1. (110)-oriented Hf4VC5 surface (I4/mmm), 9.1 Å slab: PBEsol N(E) within ~0.2 eV of EF 0.246 states/eV per atom
2. Pt4Cu3Al (C2/m), (100) surface, 5.9 Å film: HSE06 N(E) within ~0.2 eV of EF 0.246 states/eV per atom
3. FeNi2 (I41/amd), (001) surface, 10.5 Å film: r2SCAN N(E) within ~0.2 eV of EF 0.747 states/eV per atom, highest spin moment of any atom 3.278 Bohr magnetons
4. (110)-oriented HfZr3Pd2 surface (P4mm), 9.3 Å slab: WC N(E) within ~0.2 eV of EF 1.045 states/eV per atom
5. BaCu2Al (Pmmn): vdW-DF2 N(E) within ~0.2 eV of EF 0.633 states/eV per atom
6. Fe2CuAl3, (110)-oriented slab, ca. 8 Å thick, outermost copper exchanged for manganese: r2SCAN N(E) within ~0.2 eV of EF 0.458 states/eV per atom, spin polarisation in the vicinity of the Fermi level -32.33 %, highest spin moment of any atom 3.677 Bohr magnetons
7. HfZrAg (P4/nmm), (100) surface, 7.7 Å film: PBEsol N(E) within ~0.2 eV of EF 0.942 states/eV per atom
8. Si2Te (Cmcm): r2SCAN+rVV10 N(E) within ~0.2 eV of EF 0.085 states/eV per atom